Computed values

r²SCAN+rVV10 predicts that (210) slab of antipolar orthorhombic HfO2 (space group 61, Pbca) (long axis a, with water at a chemical potential of -1.0 eV from a free molecule's energy at 0 K, lowest termination found) (remark: not checked against measurements) has a θ_H2O of 8.2 H2O per nm².